Q: What does PBEsol give for an Y-for-Ti substitution ($\mathrm{Y_{Ti}}$) (15-fold site) in Sn$_{3}$Ti$_{5}$ (P6$_{3}$/mcm) (1 in 20)?
A: The energy of substitution is -0.44 eV.

Q: What does optB86b-vdW give for Bi substituting for Te (site 1 of 5) in Pb7HgTe8 (Pmmm) (1 in 16) (remark: doubtful: it includes the strain energy of another functional's geometry)?
A: The energy of substitution is 1.42 eV.

Task: estimate the rVV10 result for an As-for-Te substitution ($\mathrm{As_{Te}}$) (site 1 of 7) in Bi$_{3}$S$_{2}$Sb$_{3}$Te$_{7}$ (P1) (1 in 14) (remark: doubtful).
Answer: energy of substitution 0.91 eV

Q: What does HSE06 give for a Zr-for-Hf substitution ($\mathrm{Zr_{Hf}}$) in HfN$_{6}$NbTi$_{4}$ (P4mm) (1 in 4)?
A: The energy of substitution is 0.03 eV.

Q: What does vdW-DF-cx give for a Cd-for-Ti substitution ($\mathrm{Cd_{Ti}}$) in hexagonal titanium diboride (1 in 8) (remark: doubtful: it includes the strain energy of another functional's geometry)?
A: The energy of substitution is 6.77 eV.

Q: What does r2SCAN give for Sc substituting for Y in Y2NbIr3 (P63/mmc) (1 in 12) (remark: doubtful: it includes the strain energy of another functional's geometry)?
A: The energy of substitution is 0.01 eV.

Task: estimate the PET-OMat-S (machine-learned potential) result for Si substituting for Sn (site 2 of 2) in SnF3 (Fm-3m) (1 in 8) (remark: doubtful: the cell's symmetry or starting geometry may have kept it from a lower structure).
Answer: energy of substitution 1.28 eV

Task: estimate the r2SCAN result for an Au-for-Mo substitution ($\mathrm{Au_{Mo}}$) in A15 GeMo$_{3}$ (1 in 24).
Answer: energy of substitution 2.69 eV

Task: estimate the r2SCAN+rVV10 result for a Mn-for-Ti substitution ($\mathrm{Mn_{Ti}}$) in GaNTi$_{2}$ (P6$_{3}$/mmc) (1 in 16) (remark: doubtful: it includes the strain energy of another functional's geometry).
Answer: energy of substitution 1.90 eV

Q: What does PET-MAD-S 1.6 (machine-learned potential) give for a N-for-S substitution ($\mathrm{N_{S}}$) (4-fold site) in MgS$_{4}$Ta$_{2}$ (Imm2) (1 in 20)?
A: The energy of substitution is 0.71 eV.

Task: estimate the HSE06 result for a Sb-for-S substitution ($\mathrm{Sb_{S}}$) (next to 5 Cd and 1 Sn) in Cd$_{3}$S$_{4}$Sn (P4/mmm) (1 in 16).
Answer: energy of substitution 1.73 eV

Task: estimate the PBEsol result for an Ir-for-Sr substitution ($\mathrm{Ir_{Sr}}$) in tetragonal strontium titanium trioxide (I4/mcm) (1 in 8).
Answer: energy of substitution 11.11 eV